DFT results

At the HSE06-D3(BJ)//r2SCAN+rVV10 level, HfCl4 adsorbed on a full inhibitor layer of butylphosphonic acid (bound by BuPO3H2 + OH* → PC4H10O3* + H2O; 4.5 per nm²), less one molecule per cell, on hydroxylated monoclinic ZrO2(-111), with 4.5 bridging OH per nm² (1.33 nm² cell) (remark: not checked against measurements; a better pose may have been missed; includes a rearrangement of the surface; the reference layer relaxed to a lower form) shows a molecular adsorption energy, E(surface + molecule) − E(surface) − E(molecule) of -0.65 eV.
According to HSE06, a vacancy on the N sublattice (V(N)) in boron nitride (space group F-43m) (lowest formation energy configuration for each q) (remark: a charge isn't stable at this strain; not checked against measurements) has an E_f(ε) − E_f(0) for charge state q = 0, biaxial strain ε = +2% in the (001) plane, most favorable orientation of -83 meV.